When CaMg3Si3O10 (P-1) is calculated with HSE06, the theoretical Eg (direct) is 5.43 eV and the theoretical band gap including spin-orbit coupling is 5.38 eV. When hexagonal W₂Se₃S (#187) is calculated with HSE06, the theoretical Eg (direct) is 1.04 eV, the theoretical band gap including spin-orbit coupling is 0.78 eV and the theoretical direct band gap with SOC is 0.78 eV. We ran HSE06 on Na3Si3N5 (P-1) and found that its theoretical Eg (direct) is 4.62 eV and its theoretical band gap including spin-orbit coupling is 4.30 eV. We ran HSE06 on rhombohedral SrBaTe₂ (#166) and found that its theoretical Eg (direct) is 2.93 eV, its theoretical band gap including spin-orbit coupling is 2.03 eV and its theoretical direct band gap with SOC is 2.66 eV.